Simulation summary

1. zirconium orthosilicate [I4_1/amd, tetragonal], substitutional boron impurity at the silicon site (B(Si)): HSE06 hybrid DFT (remark: a charge may not be stable; the carriers may be the host's own; a further charge may be stable; not checked against measurements) most positive stable charge state 2 e
2. GaAl3P4 [P-43m, cubic], interstitial manganese atom (Mn(i)), ordered alloy: HSE06 hybrid DFT (remark: a lower state may be missing; this method missed its lab check) most positive stable charge state 2 e, lowest charge state that is stable 0.00 e
3. InAl3P4 [P-43m, cubic], substitutional rhenium impurity at the aluminum site (Re(Al)), ordered alloy: HSE06 hybrid DFT (remark: a charge may not be stable) most positive stable charge state 2 e
4. Zn4SeS3 [P-43m, cubic], substitutional nickel impurity at the zinc site (Ni(Zn)), ordered alloy: r2SCAN with HSE06 band edges (remark: this method missed its lab check) most positive stable charge state 1 e, lowest charge state that is stable -1 e
5. ordered inverse spinel dizinc stannate [P4_122, tetragonal], substitutional lithium impurity at the zinc site (Li(Zn)), 4a site, CN = 6 (O), d_avg = 2.12 Å: r2SCAN with HSE06 band edges (remark: this method missed its lab check) most positive stable charge state 1 e, lowest charge state that is stable -1 e
6. α-calcium difluoride, substitutional gallium impurity at the calcium site (Ga(Ca)): r2SCAN with HSE06 band edges (remark: this method missed its lab check) most positive stable charge state 1 e
7. AlSb [F-43m], Br on Sb's site: HSE06 hybrid DFT (remark: a further charge may be stable) most positive stable charge state 2 e, lowest charge state that is stable 0.00 e
8. Mg3CdTe4 [P-43m, cubic], interstitial silicon atom (Si(i)), ordered alloy: DD-RSH-CAM (remark: a lower state may be missing; the guest may have taken a host atom's site; a further charge may be stable; this method missed its lab check) most positive stable charge state 4 e
9. MgZn3Se4 [P-43m], Cr on Zn's site, an ordered alloy: r2SCAN with HSE06 band edges (remark: a charge may not be stable; this method missed its lab check) most positive stable charge state 2 e
10. B-tantalum(V) oxide, substitutional arsenic impurity at the oxygen site (As(O)), Wyckoff position 8f, coordinated by 2 Ta at 1.92 Å on average: DD-RSH-CAM (remark: this method missed its lab check) most positive stable charge state 7 e
11. α-GeSe [Pnma], Au on Ge's site: HSE06 hybrid DFT (remark: a further charge may be stable) most positive stable charge state 0.00 e
12. GaAl7N8 [Cm], Ir on Ga's site, an ordered alloy: r2SCAN with HSE06 band edges most positive stable charge state 2 e
13. cadmium(II) telluride, interstitial titanium atom (Ti(i)): HSE06 hybrid DFT (remark: a lower state may be missing; a charge may not be stable; a further charge may be stable; this method missed its lab check) most positive stable charge state 3 e
14. 3R-molybdenum(IV) sulfide, substitutional barium impurity at the molybdenum site (Ba(Mo)): HSE06 hybrid DFT (remark: a further charge may be stable) most positive stable charge state 0.00 e
15. fluorite cerium(IV) oxide, interstitial potassium atom (K(i)): DD-RSH-CAM (remark: a lower state may be missing; a further charge may be stable; this method missed its lab check) most positive stable charge state 1 e, lowest charge state that is stable 0.00 e
16. 2H-molybdenum(IV) selenide, substitutional iridium impurity at the molybdenum site (Ir(Mo)): DD-RSH-CAM (remark: a further charge may be stable) most positive stable charge state 1 e
17. cubic boron monoarsenide, interstitial manganese atom (Mn(i)): HSE06 hybrid DFT (remark: a lower state may be missing; a charge may not be stable; this method missed its lab check) most positive stable charge state 2 e, lowest charge state that is stable -1 e
18. GaAlSb2 [P-4m2], P on Ga's site, an ordered alloy: r2SCAN+rVV10 with HSE06 band edges (remark: a charge may not be stable) most positive stable charge state 2 e
19. cristobalite-like germanium(IV) selenide [I-42d, tetragonal], substitutional copper impurity at the germanium site (Cu(Ge)): DD-RSH-CAM (remark: a charge may not be stable; this method missed its lab check) most positive stable charge state 3 e
20. Ge4Se3S [P-1, triclinic], interstitial ruthenium atom (Ru(i)), ordered alloy: r2SCAN+rVV10 with HSE06 band edges (remark: a lower state may be missing) most positive stable charge state 2 e, lowest charge state that is stable -2 e
21. tetragonal lead titanium oxide [P4mm, tetragonal], substitutional gold impurity at the lead site (Au(Pb)): r2SCAN with HSE06 band edges (remark: this method missed its lab check) most positive stable charge state 1 e, lowest charge state that is stable -1 e
22. rhombohedral barium titanium oxide [R3m, rhombohedral], substitutional ruthenium impurity at the barium site (Ru(Ba)): r2SCAN with HSE06 band edges (remark: a further charge may be stable) most positive stable charge state 4 e
23. YAl3N4 [Cm], Be on Y's site, an ordered alloy: DD-RSH-CAM (remark: a further charge may be stable; this method missed its lab check) most positive stable charge state 1 e, lowest charge state that is stable -1 e
24. HfSiO4 [I41/amd], interstitial Pd: r2SCAN with HSE06 band edges (remark: a lower state may be missing; a further charge may be stable) most positive stable charge state 4 e